La3YSb4 in Cmmm by r²SCAN => calculated electronic band gap 0.00 eV
BaTa2O6 in P4/mmm, point defect Vac_O^× (6-fold site), relative to the pure elements, supercell of 36 atoms by HSE (remark: doubtful: it includes the strain energy of another functional's geometry) => E_form 6.09 eV
Mg3Y3Rh2Zn in P-62m, (10-10) surface, film 19.2 angstroms in thickness by HSE => density of states within about 0.2 eV of the Fermi energy 0.551 states/eV per atom
Zr2Ni2Ag in P4/mbm, (101) surface, film 8.9 angstroms in thickness by LDA (remark: doubtful: it includes the strain energy of another functional's geometry) => surface energy per unit area 2.24 J/m2
ordered PdSe0.5S1.5 in Pc, point defect Vac_Se^×, 24-atom host supercell by HISS => calculated largest eigenvalue gap in the neighborhood of the Fermi level 0.840 eV, calculated highest occupied to lowest unoccupied eigenvalue gap 0.840 eV
ordered AlAs0.5Sb0.5 in P3m1 by RS-DDH => calculated largest eigenvalue gap in the neighborhood of the Fermi level 1.129 eV, calculated highest occupied to lowest unoccupied eigenvalue gap 1.129 eV
RbGaPH in P3m1, (11-20) surface, film 5.9 angstroms in thickness by r2SCAN+D3(BJ) => E_vac − E_CBM 2.12 eV
InAl4Sb5 in I-4m2 by r²SCAN => CBM effective mass 0.28 mₑ
HgZnTe2 in Pmn21, (100) surface, 8.9 Å film by LDA => calculated min. direct gap 0.984 eV
Ca2Zn2As3 in P-1, point defect Vac_Ca^× (10-fold site), relative to the pure elements, supercell of 28 atoms by HSE (remark: doubtful: it includes the strain energy of another functional's geometry) => E_form 4.21 eV
CoPt2 in P-62m, (10-10) surface, film 6.3 angstroms in thickness by MACE-MPA-0 (machine-learned potential) => surface energy per unit area 1.81 J/m2
Hf8CN7 in P2/m, neutral N vacancy (site 3 of 5), 32-atom cell by r²SCAN => avg. 1NN radial relaxation around the defect (+ outward, − inward) 0.051 Å, maximum change in position of a host atom 0.065 Å